PBEsol, on the structure from r²SCAN run on Li₃N₁₅Na₂ [#12] finished: PBEsol high-frequency dielectric constant = 2.68
PBEsol, on the structure from r²SCAN run on BeCN2 [I-4m2] finished: PBEsol high-frequency dielectric constant = 3.69
PBEsol, on the structure from r²SCAN+rVV10 run on CoPS [#29] finished: PBEsol high-frequency dielectric constant = 20.43
PBEsol, on the structure from r²SCAN+rVV10 run on F₃O₃Tl₃W [#4] finished: PBEsol high-frequency dielectric constant = 4.36
PBEsol, on the structure from r²SCAN+rVV10 run on AgS₄TaTl₂ [#15] finished: PBEsol high-frequency dielectric constant = 6.71
PBEsol, on the structure from HSE06+D3 run on BiISe [#156] finished: PBEsol high-frequency dielectric constant = 11.83
PBEsol, on the structure from r²SCAN run on Ba4GeSiO4 [Pmn21] finished: PBEsol high-frequency dielectric constant = 8.74